Computed values

Compound; Symmetry; System; Theory; Remark; Substitution energy [eV]
Zr2GeSiO8; P-4m2; Sb substituting for Zr, 1 in 4; PBEsol; -; 7.42
GeBiSbTe4; R3m; Se substituting for Te (next to 3 Bi), 1 in 16; PET-MAD-S 1.6 (machine-learned potential); doubtful: it includes the strain energy of another functional's geometry; -0.19